First-principles data

compound, system, theory, In-I distance (center to ligand) [Å], I-In-I angle [degrees]
gaseous InI3, name: indium triiodide, ωB97X-D3(BJ), 2.595, 120